{"compound": "SbGa3N4", "space_group": "Cm", "method": "PET-OMat-S (machine-learned potential)", "min. optical phonon freq. at Γ (imag. as negative) [cm^-1]": 56.14}
{"compound": "PtPd3Fe4", "space_group": "I4/mmm", "system": "ferromagnetic (100) sheets with alternating magnetization", "method": "DFT-PBEsol", "calculated band gap Eg [eV]": 0.00}